Crystal	System	Functional	Remark	Result
Pt in place of one Si atom 3.0 Å below the Co/Si-terminated CoSi(100) surface	-	rev-vdW-DF2	-	perpendicular height of platinum measured from the outermost atoms of the clean surface -2.93 Å; Pt displacement from the ideal lattice site 0.06 Å; Pt–Co NN distance 2.49 Å; Pt–Si NN distance 2.59 Å; Bader charge of the platinum atom -0.81 e; maximum host-atom displacement 0.34 Å
bare Ru(0001)	reaction Ru(EtCp)2 → C14H17Ru* + H* (by C-H scission; Ru(EtCp)2 = bis(ethylcyclopentadienyl)ruthenium) at a full inhibitor layer of N,N-dimethylaniline (bound by PhNMe2 → C8H10N* + ½ H2; 1.9 per nm²), less one molecule per cell,, 1.57 nm² cell	optB88-vdW//r2SCAN+rVV10	not checked against measurements; from a constrained structure, not a true saddle	ETS relative to the separated reactants -1.05 eV; increase in TS energy caused by the inhibitor, relative to the uninhibited surface, each at its best site 0.62 eV
bare TiN(100) surface	C atom (bonded to 2 H and 2 C; one of 2 alike) of intact adsorbed 3-hexyne, adsorbate coverage of 0.86 per nm²	r2SCAN ΔSCF on r2SCAN+rVV10 geometries	not checked against measurements; a bond of the surface opens; the hole is probably overscreened in this small cell	core-level C 1s binding-energy shift (relative to C bonded to 2 H and 2 C in gaseous hexyne, after adding the adsorbate-free surface's work function) -2.89 eV; final-state (screening) part of the C 1s shift (relative to C bonded to 2 H and 2 C in gaseous hexyne, after adding the adsorbate-free surface's work function) -2.07 eV
first intermediate in the aqueous cleavage of the Si-H bond of SiF3-H by HF2⁻	3 further explicit waters, etchant at 1 mol/L, associative path; at this point: adduct	B3LYP-D4/C-PCM	-	Si–H distance to the leaving group 1.471 Å